DFT results

Formula & Symmetry & Case & Method & Remark & Substitution energy [eV] \\
\hline
Ti2InGa & P4/mmm & W substituting for Ti, 1 in 16 & PET-OMat-S (machine-learned potential) & - & 1.43 \\
TiAl2 & Cmmm & V substituting for Al (site 1 of 3), 1 in 24 & HSE06 & doubtful: it includes the strain energy of another functional's geometry & 0.27 \\